First-principles data

* PbTe₃ (#123): MS-PBEl (remark: doubtful) density of states within about 0.2 eV of the Fermi level 0.432 states/eV per atom, mean Fermi velocity 10.47 10⁵ m/s
* La₂PdPt (#38), on the lattice of La2PdCu: HSEsol density of states within about 0.2 eV of the Fermi level 0.618 states/eV per atom, mean Fermi velocity 5.753 10⁵ m/s